triclinic As1 Mn1 O2 (P-1, no. 2) | r²SCAN+U | resistivity times mean free path along worst axis 54.1 ×10⁻¹⁶ Ω m²
tetragonal Ni8 Si1 (I4/mmm, no. 139) | r2SCAN | volume 10.5 Å³/atom
orthorhombic Pd1 Pt1 V1 (Cmcm, no. 63) | r2SCAN | shear modulus 87.5 GPa | Young's modulus 230 GPa | Poisson ratio 0.31 | density 13.4 g/cm³ | hydrostatic bulk modulus 204 GPa | universal anisotropy index 0.31
orthorhombic Ag1 Ba1 Br5 K2 (Cmc21, no. 36) | r²SCAN+rVV10 | field gradient Vzz (Ag) 9.13 ×10²¹ V/m² | field gradient's asymmetry (Ag) 0.34 | field gradient Vzz (Ba) 2.11 ×10²¹ V/m² | field gradient's asymmetry (Ba) 0.20 | quadrupole coupling size (Ba) 12.1 MHz | highest NQR line (Ba) 6.07 MHz